Computed values

| Formula | Space group | Theory | Result |
|---|---|---|---|
| scandium indium nitride (ScInN2) | P4/nmm | PET-OMat-S (machine-learned potential) | VRH shear modulus G 108.3 GPa; VRH Young's modulus 269.9 GPa; second-order elastic constant C11 347.8 GPa; second-order elastic constant C12 63.69 GPa; second-order elastic constant C13 126.5 GPa; second-order elastic constant C33 268.1 GPa |
| MgCd3O4 | P-43m | PET-OMAD-S (machine-learned potential) | VRH shear modulus G 23.10 GPa; VRH Young's modulus 64.67 GPa; second-order elastic constant C11 123.4 GPa; second-order elastic constant C12 99.18 GPa; second-order elastic constant C44 35.57 GPa; Poisson's ratio νH in the Hill approximation 0.400 |
| Cd3 Hg2 S1 Te4 | R3m | GGA-PBEsol | VRH shear modulus G 13.92 GPa; VRH Young's modulus 37.74 GPa; second-order elastic constant C11 66.23 GPa; second-order elastic constant C12 34.31 GPa; second-order elastic constant C13 30.05 GPa; second-order elastic constant C33 71.50 GPa |
| Nb2CuC | P63/mmc | SevenNet-l3i5 (machine-learned potential) | VRH shear modulus G 59.69 GPa; VRH Young's modulus 161.7 GPa; second-order elastic constant C11 240.1 GPa; second-order elastic constant C12 134.2 GPa; second-order elastic constant C13 167.3 GPa; second-order elastic constant C33 256.6 GPa |